NaAgMgF4 (space group Imma, #74); r²SCAN; minimum Mg–F interatomic distance 1.95 Å; minimum Na–F interatomic distance 2.25 Å; minimum Ag–F interatomic distance 2.31 Å
K2Cu2PuTe4 (space group C2/m, #12); r2SCAN+rVV10; minimum Cu–Te interatomic distance 2.64 Å; minimum Pu–Te interatomic distance 3.06 Å; minimum K–Te interatomic distance 3.49 Å
Sc4NiB14 (space group P4/mnc, #128); r²SCAN; shortest B–B bond length 1.60 Å; minimum Ni–B interatomic distance 2.08 Å; minimum Sc–B interatomic distance 2.57 Å
Cr2Pd4Pt3 (space group C2/m, #12); r²SCAN; minimum Cr–Pt interatomic distance 2.72 Å; shortest Pd–Pd bond length 2.72 Å; minimum Cr–Pd interatomic distance 2.74 Å; minimum Pd–Pt interatomic distance 2.74 Å
LaPd4In2Al (space group R-3m); r²SCAN; minimum Pd–Al interatomic distance 2.53 Å; minimum Pd–In interatomic distance 2.66 Å; minimum La–Pd interatomic distance 3.21 Å
BaRh (space group R-3m, #166); r2SCAN+rVV10; shortest Rh–Rh bond length 2.53 Å; minimum Ba–Rh interatomic distance 3.27 Å
LaInSnBi (space group Pmmm); r2SCAN+rVV10; minimum In–Sn interatomic distance 3.40 Å; minimum La–Bi interatomic distance 3.40 Å
NiTeSe (space group Pmn21, #31); r²SCAN; minimum Ni–Se interatomic distance 2.55 Å; minimum Te–Se interatomic distance 2.61 Å